Formula, Space group, Case, Functional, Remark, Result
vacancy-ordered double perovskite potassium hexabromoosmate, -, "ε_[111] = +2%, uniaxial", SCAN, -, density of states within about 0.2 eV of the Fermi energy 0.589 states/eV per atom; spin polarisation of the electronic states near the Fermi level -100 %; maximum local spin moment 1.429 Bohr magnetons
SnTaZrSe₆, "Cm, No. 8", in the ZrTaSnS₆ lattice, optPBE-vdW, -, density of states within about 0.2 eV of the Fermi energy 0.249 states/eV per atom
Al₃Cu₂, "P3̄m1, No. 164", under biaxial strain of +0.8% in the (101̄0) plane, r²SCAN, -, density of states within about 0.2 eV of the Fermi energy 0.223 states/eV per atom; energy difference ΔE with respect to the unstrained lattice 1.248 meV/atom; direction-averaged in-plane stress σip (positive for tension) 1.813 GPa
C15 V₂Ta, -, -, HSE, -, density of states within about 0.2 eV of the Fermi energy 1.208 states/eV per atom
Ti6CO2, P-31m, -, HSE, -, density of states within about 0.2 eV of the Fermi energy 0.523 states/eV per atom; isotropic shear modulus μ (Hill approximation) 62.96 GPa; VRH Young's modulus 171.5 GPa; elastic stiffness constant C11 337.7 GPa; elastic stiffness constant C12 153.9 GPa; elastic stiffness constant C13 129.2 GPa
PbRuLaSi, "P2₁/m, No. 11", "ε_[010] = +2%, uniaxial", HSE, -, density of states within about 0.2 eV of the Fermi energy 0.287 states/eV per atom; energy difference ΔE with respect to the unstrained lattice 3.566 meV/atom; σ_uniaxial (tensile > 0) 2.757 GPa
MnFe3PtNi3, P-4m2, -, r²SCAN, -, density of states within about 0.2 eV of the Fermi energy 0.606 states/eV per atom; spin polarisation of the electronic states near the Fermi level 27.96 %; maximum local spin moment 3.646 Bohr magnetons
V4Re5, I4/mmm, -, GGA-PBEsol, -, density of states within about 0.2 eV of the Fermi energy 0.614 states/eV per atom
Ni₃MnSc₂, "Cmmm, No. 65", "ε_[001] = +0.8%, uniaxial", r²SCAN, -, density of states within about 0.2 eV of the Fermi energy 0.684 states/eV per atom; spin polarisation of the electronic states near the Fermi level -25.66 %; maximum local spin moment 3.766 Bohr magnetons
Co₂RuMgC, "P4/mmm, No. 123", "+3% biaxial strain parallel to (001), zero out-of-plane strain", r²SCAN, "doubtful: the run may have ended in a false, metastable or unconverged electronic or spin state", density of states within about 0.2 eV of the Fermi energy 0.816 states/eV per atom; spin polarisation of the electronic states near the Fermi level -57.89 %; maximum local spin moment 1.571 Bohr magnetons; orbital magnetic moment of the most magnetic element 0.056 Bohr magnetons; energy difference ΔE with respect to the unstrained lattice 37.82 meV/atom; direction-averaged in-plane stress σip (positive for tension) 9.153 GPa
Co₅Ir, "C2/m, No. 12", -, DFT-LDA, -, density of states within about 0.2 eV of the Fermi energy 1.506 states/eV per atom; spin polarisation of the electronic states near the Fermi level -21.57 %; maximum local spin moment 1.673 Bohr magnetons
GaCuPd₂, "P4/mmm, No. 123", "+1.6% biaxial strain parallel to (001), zero out-of-plane strain", DFT-LDA, -, density of states within about 0.2 eV of the Fermi energy 0.194 states/eV per atom; mean magnitude of the group velocity on the Fermi surface 5.963 10⁵ m/s